DFT results

1. Al substituting for Co at the Σ5 (310)[001] symmetric tilt grain boundary in fluorite CoSi2, GB solute coverage = 1.12 atoms nm⁻²: DFT (r2SCAN) (remark: a lower structure may exist) shortest aluminum-cobalt distance 2.44 Å, shortest aluminum-silicon distance 2.45 Å, Bader charge on the aluminum solute 2.06 e, extra boundary-normal displacement of the grains compared with the clean boundary (positive = expansion) 0.03 Å